Crystal & Space group & Functional & Result \\
\hline
SmZn2Al2 & I4/mmm & r2SCAN & formation energy -0.50 eV/atom \\
NaCuMn$_2$S$_3$ & Fmmm & PBE & largest atomic moment 3.29 μB; magnetisation 0.00 T; lead of parallel spins over the best other order -532 meV per magnetic atom \\